[transition-state theory on r2SCAN+rVV10] clean Cu(111), reaction HfCl4 → HfCl3* + Cl* at a full inhibitor layer of 1,3-diisopropylimidazol-2-ylidene (bound by IiPr → IiPr*; 1.3 per nm²), at a gas pressure of 10 Pa, in a 1.48 nm² simulation cell (remark: not checked against measurements; from a constrained structure, not a true saddle; the product can fall back, so it assumes a further step that takes 1 s; the top may be a constrained point on the way into the layer; with estimated vibrations): log10(net TOF / s⁻¹) at 150 °C, without competing reactions = 0.4, log10(net TOF / s⁻¹) at 250 °C, without competing reactions = -2.0, log10(net TOF / s⁻¹) at 350 °C, without competing reactions = -3.6
[transition-state theory on r2SCAN+rVV10] bare TiN(100) slab, reaction [C6H6N]* + InMe3 → Me* + [C6H6N]InMe2 (InMe3 = trimethylindium) at a full inhibitor layer of aniline (bound by aniline → C6H6N* + ½ H2; 4.5 per nm²), at a gas pressure of 10 Pa, in a 1.78 nm² simulation cell (remark: not checked against measurements; no saddle was found; the products lie above the transition state; with estimated vibrations): log10(net TOF / s⁻¹) at 150 °C, without competing reactions = -16.7, log10(net TOF / s⁻¹) at 250 °C, without competing reactions = -12.5, log10(net TOF / s⁻¹) at 350 °C, without competing reactions = -9.7